## Sc3TaRu4 (No. 229)
r²SCAN results
bulk modulus B: 188 GPa

## LaBiAl2O6 (No. 44)
r²SCAN results
bulk modulus B: 166 GPa

## YAgCr2O8 (I-4m2)
r²SCAN+U results
bulk modulus B: 98 GPa

## Y4Hf3O12 (No. 2)
r²SCAN results
bulk modulus B: 174 GPa